Calculations on O interstitial near the amorphous Hf0.5Zr0.5O2/amorphous SiO2 interface (4.0 Å into the amorphous Hf0.5Zr0.5O2 from interface 1, bonded to 3 Hf + 1 O at charge +2, bonded to 1 Hf + 1 Si at charge -2) with HISS (remark: one site in one model; a metastable level in HSE06; includes a wider rearrangement of the stack; the defect moves or rebonds away from this site; not converged with the cell's size; its depth differs with its charge; the same calculation in HSE06 missed its lab check) yield a transition level above valence band of amorphous Hf0.5Zr0.5O2 (0/-1) of 2.70 eV.